[PET-OMAD-S (machine-learned potential)] GaBAs2 in No. 156: stiffness matrix element C44 = 43.90 GPa, VRH Poisson's ratio = 0.250, theoretical Vickers hardness (H_v, empirical model) = 8.043 GPa, longitudinal sound speed in the polycrystalline material = 5.472 km s⁻¹, speed of sound (shear waves, polycrystal) = 3.157 km s⁻¹, Debye temperature Θ_D from the average sound velocity = 399.0 K
[MACE-MPA-0 (machine-learned potential)] SnCdBaH2 in No. 156: stiffness matrix element C44 = 29.81 GPa